{"compound": "tetragonal MnFeGe₂ (manganese iron germanide)", "space_group": "P4/mmm, no. 123", "method": "PBEsol", "vL (polycrystal) [km/s]": 5.359, "transverse sound velocity vt of the polycrystalline aggregate [km/s]": 2.395, "Debye temperature from elastic wave velocities [K]": 352.8}
{"compound": "hexagonal FeB₂ (iron boride)", "space_group": "P6/mmm, no. 191", "method": "PBEsol", "vL (polycrystal) [km/s]": 9.082, "transverse sound velocity vt of the polycrystalline aggregate [km/s]": 4.869, "Debye temperature from elastic wave velocities [K]": 844.0}
{"compound": "cubic Hf-Cu-Zn compound HfCu₄Zn", "space_group": "F-43m, no. 216", "method": "PET-OMat-S (machine-learned potential)", "vL (polycrystal) [km/s]": 4.547, "transverse sound velocity vt of the polycrystalline aggregate [km/s]": 2.369, "Debye temperature from elastic wave velocities [K]": 329.7}
{"compound": "Fe2Co3PtNi2", "space_group": "Pmm2", "method": "r2SCAN", "vL (polycrystal) [km/s]": 5.484, "transverse sound velocity vt of the polycrystalline aggregate [km/s]": 2.791, "Debye temperature from elastic wave velocities [K]": 410.4}
{"compound": "PtBiS", "space_group": "P213", "method": "PET-MAD-S 1.6 (machine-learned potential)", "vL (polycrystal) [km/s]": 3.513, "transverse sound velocity vt of the polycrystalline aggregate [km/s]": 1.713, "Debye temperature from elastic wave velocities [K]": 206.2}
{"compound": "cubic Cu-Ir-Cd compound Cu₃IrCd₈", "space_group": "Pm-3m, no. 221", "system": "on the lattice of Cu3IrIn8", "method": "PET-OMat-S (machine-learned potential)", "vL (polycrystal) [km/s]": 3.100, "transverse sound velocity vt of the polycrystalline aggregate [km/s]": 1.381, "Debye temperature from elastic wave velocities [K]": 166.2}
{"compound": "cubic Li-Er-Ni-Sn compound LiErNiSn", "space_group": "F-43m, no. 216", "method": "PET-OMat-S (machine-learned potential)", "vL (polycrystal) [km/s]": 4.362, "transverse sound velocity vt of the polycrystalline aggregate [km/s]": 2.609, "Debye temperature from elastic wave velocities [K]": 332.9}
{"compound": "L12 PdCu₃", "method": "PET-MAD-S 1.6 (machine-learned potential)", "vL (polycrystal) [km/s]": 4.586, "transverse sound velocity vt of the polycrystalline aggregate [km/s]": 2.337, "Debye temperature from elastic wave velocities [K]": 337.2, "experiment": "PdCu3 (Fm-3m): Debye temperature = 323 K (calorimetric, disordered)"}
{"compound": "Heusler TiRu₂Al", "method": "SevenNet-0 (machine-learned potential)", "vL (polycrystal) [km/s]": 5.853, "transverse sound velocity vt of the polycrystalline aggregate [km/s]": 2.647, "Debye temperature from elastic wave velocities [K]": 366.7}
{"compound": "cubic Fr₂KAlCl₆ (francium potassium aluminum chloride)", "space_group": "Fm-3m, no. 225", "method": "PET-MAD-S 1.6 (machine-learned potential)", "vL (polycrystal) [km/s]": 3.124, "transverse sound velocity vt of the polycrystalline aggregate [km/s]": 1.728, "Debye temperature from elastic wave velocities [K]": 183.5}
{"compound": "cubic Cd₃PbTe₄ (cadmium lead telluride)", "space_group": "Pm-3m, no. 221", "method": "PET-MAD-S 1.6 (machine-learned potential)", "vL (polycrystal) [km/s]": 3.274, "transverse sound velocity vt of the polycrystalline aggregate [km/s]": 1.824, "Debye temperature from elastic wave velocities [K]": 194.7}
{"compound": "cubic Rb₃TcH₆ (rubidium technetium hydride)", "space_group": "Fm-3m, no. 225", "method": "r2SCAN", "vL (polycrystal) [km/s]": 3.550, "transverse sound velocity vt of the polycrystalline aggregate [km/s]": 2.054, "Debye temperature from elastic wave velocities [K]": 261.1}
{"compound": "monoclinic Sc-Mo-Al-In compound ScMo₂AlIn₃", "space_group": "Cm, no. 8", "method": "PBEsol", "vL (polycrystal) [km/s]": 5.198, "transverse sound velocity vt of the polycrystalline aggregate [km/s]": 2.854, "Debye temperature from elastic wave velocities [K]": 356.1}
{"compound": "cubic Li-V-Rh-Tl compound LiVRhTl", "space_group": "F-43m, no. 216", "system": "on the lattice of LiTaRhTl", "method": "PET-OMat-S+D3(BJ) (machine-learned potential)", "vL (polycrystal) [km/s]": 3.293, "transverse sound velocity vt of the polycrystalline aggregate [km/s]": 1.074, "Debye temperature from elastic wave velocities [K]": 145.3}
{"compound": "D022-type Ni₃Al", "method": "r2SCAN", "vL (polycrystal) [km/s]": 6.238, "transverse sound velocity vt of the polycrystalline aggregate [km/s]": 3.073, "Debye temperature from elastic wave velocities [K]": 461.9, "experiment": "Ni3Al (Cu3Au type, Pm-3m): Debye temperature = 467 K (calorimetric, from fit over 10 to 15 K, heat capacity)"}
{"compound": "tetragonal Fe-Ni compound Fe₃Ni", "space_group": "P4/mmm, no. 123", "method": "PBEsol", "vL (polycrystal) [km/s]": 5.862, "transverse sound velocity vt of the polycrystalline aggregate [km/s]": 2.814, "Debye temperature from elastic wave velocities [K]": 422.9}
{"compound": "cubic Y₃InN (yttrium indium nitride)", "space_group": "Pm-3m, no. 221", "system": "on the lattice of Y3TiN", "method": "PBEsol", "vL (polycrystal) [km/s]": 5.570, "transverse sound velocity vt of the polycrystalline aggregate [km/s]": 3.400, "Debye temperature from elastic wave velocities [K]": 402.0}
{"compound": "wurtzite AlSb", "method": "PBEsol", "vL (polycrystal) [km/s]": 4.652, "transverse sound velocity vt of the polycrystalline aggregate [km/s]": 2.579, "Debye temperature from elastic wave velocities [K]": 277.4, "experiment": "AlSb (F-43m): longitudinal speed of sound = 4.91 km/s, transverse speed of sound = 2.84 km/s, Debye temperature = 292 K"}
{"compound": "cubic Li₂Ti₃TaO₈ (lithium titanium tantalum oxide)", "space_group": "P4₃32, no. 212", "method": "PET-OMat-S (machine-learned potential)", "vL (polycrystal) [km/s]": 5.995, "transverse sound velocity vt of the polycrystalline aggregate [km/s]": 3.189, "Debye temperature from elastic wave velocities [K]": 475.0}
{"compound": "monoclinic Ba₂IrO₄ (barium iridium oxide)", "space_group": "P2/m, no. 10", "method": "r2SCAN", "vL (polycrystal) [km/s]": 4.414, "transverse sound velocity vt of the polycrystalline aggregate [km/s]": 2.335, "Debye temperature from elastic wave velocities [K]": 289.7}
{"compound": "cubic Mg-Cu compound Mg₂Cu", "space_group": "Fm-3m, no. 225", "system": "on the lattice of Mg2Ni", "method": "CHGNet 0.3.0 (machine-learned potential)", "vL (polycrystal) [km/s]": 4.857, "transverse sound velocity vt of the polycrystalline aggregate [km/s]": 1.979, "Debye temperature from elastic wave velocities [K]": 249.1}
{"compound": "cubic Ta-Mn-Ga compound TaMn₂Ga", "space_group": "Fm-3m, no. 225", "method": "MACE-MPA-0 (machine-learned potential)", "vL (polycrystal) [km/s]": 5.605, "transverse sound velocity vt of the polycrystalline aggregate [km/s]": 3.123, "Debye temperature from elastic wave velocities [K]": 431.1}
{"compound": "Mg2Y6N", "space_group": "Fm-3m", "method": "PET-MAD-S 1.6 (machine-learned potential)", "vL (polycrystal) [km/s]": 4.713, "transverse sound velocity vt of the polycrystalline aggregate [km/s]": 2.561, "Debye temperature from elastic wave velocities [K]": 285.4}
{"compound": "MnAu5", "space_group": "Cmmm", "method": "r2SCAN", "vL (polycrystal) [km/s]": 3.208, "transverse sound velocity vt of the polycrystalline aggregate [km/s]": 1.157, "Debye temperature from elastic wave velocities [K]": 151.5}